{"formula": "Y₃Si₂Cl", "sg": "P3̄m1", "xc": "PET-OMAD-S (machine-learned potential)", "formation energy per atom [eV/atom]": -1.0}
{"formula": "HgZnS₂", "sg": "P3m1", "xc": "SevenNet-0 (machine-learned potential)", "formation energy per atom [eV/atom]": -0.4}
{"formula": "Hg₂MgTe₃", "sg": "P3m1", "xc": "AM05", "formation energy per atom [eV/atom]": -0.4}
{"formula": "C15 TiCo₂", "sg": "Fd3̄m", "xc": "r²SCAN", "remark": "doubtful: it includes the strain energy of another functional's geometry", "formation energy per atom [eV/atom]": -0.2}